- bare C54-TiSi2(001), F atom (in F3S; bonded to S; F-S 1.73 Å) of reacted SF6 (split into F3S (on Si) and 3 × F (on Ti)), coverage 0.64 per nm²: RPBE ΔSCF on r2SCAN+rVV10 geometries (remark: not checked against measurements; the thin slab distorts; the surface is metastable, as it has a lower form; other products may be lower; a charge-transfer final state, so the main line may lie higher) core-level F 1s binding-energy shift (relative to F bonded to S in gaseous SF6, after adding the adsorbate-free surface's work function) -7.34 eV
- amorphous Al$_{2}$O$_{3}$ surface with OH at an areal density of 7.2 nm⁻², F atom (bonded to 2 Al of the surface) of reacted XeF2 (split into Xe (with no bond to the surface) and 2 × F (on Al)), adsorbed at an areal density of 0.90/nm²: r2SCAN ΔSCF on r2SCAN+rVV10 geometries (remark: not checked against measurements; one small patch, and a learned potential made the glass; the surface is metastable, as it has a lower form; other products may be lower) core-level F 1s binding-energy shift (relative to F bonded to Xe in gaseous XeF2) -1.28 eV, initial-state part of the F 1s shift (relative to F bonded to Xe in gaseous XeF2) -1.18 eV, final-state (screening) part of the F 1s shift (relative to F bonded to Xe in gaseous XeF2) -0.10 eV
- bare amorphous InGaZnO4, F atom (bonded to 2 Zn of the surface) of reacted ClF3 (split into ClF2 (on In and O) and F (on Zn)), coverage 0.86 per nm²: PBEsol ΔSCF on r2SCAN+rVV10 geometries (remark: not checked against measurements; one small patch, and a learned potential made the glass; other products may be lower) core-level F 1s binding-energy shift (relative to F bonded to Cl in gaseous ClF3, the mean over its unlike such atoms) -3.40 eV
- OH-terminated α-cristobalite SiO$_{2}$(101) bearing 4.9 single Si–OH groups per square nanometer, F atom (in F3Ge; bonded to Ge; one of 3 alike) of reacted GeF4 (split into F3GeHO (with OH from the slab, with no bond to the surface) and F (on Si)), adsorbed at an areal density of 0.61/nm²: r2SCAN ΔSCF on r2SCAN+rVV10 geometries (remark: not checked against measurements; other products may be lower) core-level F 1s binding-energy shift (relative to F bonded to Ge in gaseous GeF4) -1.62 eV, initial-state part of the F 1s shift (relative to F bonded to Ge in gaseous GeF4) -0.84 eV, final-state (screening) part of the F 1s shift (relative to F bonded to Ge in gaseous GeF4) -0.78 eV